DFT results

At the LAK on r²SCAN geometries level, an O atom (bonded to 4 In; 3.61 Å from the defect) at an O vacancy (charge +2; the missing O was bonded to 4 In; nearest metals In at 2.3 Å, In at 2.5 Å, In at 2.5 Å, In at 2.7 Å and In at 3.7 Å) in amorphous-phase In2O3 (remark: such values missed their lab check; a learned potential made the glass) shows a ¹⁷O quadrupolar coupling constant C_Q of 2.86 MHz.

According to r²SCAN on r²SCAN+rVV10 geometries, a Cl atom (in C6H18ClGaSbSi2; bonded to Ga; accepting an H bond from O) of the adsorbed product of the step O-GaCl2* + Sb(SiMe3)3 → O-GaCl(Sb(SiMe3)2)* + SiMe3Cl (earlier: GaCl3 monomer binds at O-H and loses Cl as HCl) on OH-terminated α-cristobalite SiO2(101) bearing 4.9 single Si–OH groups per square nanometer (at a coverage of 0.61/nm²) (remark: the product may have lower forms; less sure, as electrons probably drifted into a level that the hole pulls down) has a Cl Bader charge (core-hole state, incl. hole charge) of 0.08 e and a number of electrons gained by the adsorbate on core-hole formation from Bader analysis, which overestimates the charge transfer of 0.13.

At the HSE06 on r²SCAN geometries level, an O atom (bonded to 1 In, 1 Ga and 2 Zn at 1.90 to 2.33 Å) in a-In–Ga–Zn–O with cation ratio In:Ga:Zn = 1:3:2 (defect-free, melt-quenched sample 6) (remark: such values missed their lab check; a learned potential made the glass) shows a ¹⁷O quadrupolar coupling constant C_Q of 4.70 MHz.

According to DFT-r2SCAN, a Zn atom (bonded to 4 O; 3.23 Å from the defect) at an O vacancy holding one H (charge +1; as H on metal; the missing O was bonded to 3 In and 1 Zn; nearest metals In at 2.1 Å, Zn at 2.4 Å, In at 2.6 Å, In at 2.7 Å and In at 3.0 Å) in amorphous indium-zinc oxide (2:1 In:Zn) (remark: such values missed their lab check; a learned potential made the glass; includes a lasting rearrangement of the glass) has a ⁶⁷Zn quadrupolar coupling constant C_Q of 17.5 MHz and an EFG asymmetry parameter η of 0.84.

At the DFT-r2SCAN level, an O atom (bonded to 2 In and 1 Ga; 2.39 Å from the defect) at an O vacancy (charge 0; the missing O was bonded to 3 In; nearest metals In at 1.9 Å, In at 1.9 Å, In at 2.5 Å, In at 3.0 Å and Ga at 3.4 Å) in a-In–Ga–Zn–O with cation ratio In:Ga:Zn = 3:2:1 (remark: not checked against measurements; a learned potential made the glass; with the core hole its sign may differ) shows an initial-state contribution to the O 1s binding energy shift from the average over O atoms in the defect-free film of 0.01 eV and a change in the atom's initial-state O 1s binding energy on introducing the defect of 0.03 eV.

According to ωB97X-D3(BJ), the reactant complex of the gas-phase oxidative addition Rh(EtCp)(CO) + HBr → RhH(EtCp)Br(CO) (2S+1 = 1) has a ΔS with respect to the free reactants at 298 K and 1 bar of -140.0 J/(mol K) and an overall charge on the first reactant's atoms by Hirshfeld (stockholder) partitioning of -0.16 e.

At the DFT-HSE06 level, a Si dangling bond (backed by three Si) with added H near the interface of HfO2/SiO2 on Si(001) (0.6 Å into the Si from interface 1, the upper (001) face of Si against SiO2) (remark: one site in one model) shows a net spin magnetic moment in charge state 0 of 0.00 μ_B.

According to DFT-r2SCAN, vacancy-mediated migration of Y in ditungsten carbide (P-31m, #162) (substitutional on the W site, paired with V_W) has a QB(Y, TS) from Bader charge analysis of 1.60 e, a μ(Y) at the transition state of 0 μ_B, a transition-state relaxation volume of 7.2 Å^3 and a closest Y-C contact in the saddle-point configuration of 2.27 Å.